Simulation summary

monoclinic MnReI₂Cl₄ (C2) / r²SCAN+U / highest magnetic moment on any atom: 4.50 Bohr magnetons / magnetization: 0.00 T / energy of the lowest non-ferromagnetic order relative to the ferromagnetic state: -11 meV per magnetic atom
orthorhombic LiCoAsO₄ (Imma) / r²SCAN+U / highest magnetic moment on any atom: 2.61 Bohr magnetons / magnetization: 0.00 T / energy of the lowest non-ferromagnetic order relative to the ferromagnetic state: -9 meV per magnetic atom
rhombohedral Zn₂Ni₃TeO₈ (R3̄m) / r2SCAN meta-GGA / highest magnetic moment on any atom: 1.62 Bohr magnetons / magnetization: 0.00 T / energy of the lowest non-ferromagnetic order relative to the ferromagnetic state: -7 meV per magnetic atom
Ca4MnO5 (I4/mmm) / r²SCAN+U / highest magnetic moment on any atom: 4.28 Bohr magnetons / magnetization: 0.00 T / energy of the lowest non-ferromagnetic order relative to the ferromagnetic state: -22 meV per magnetic atom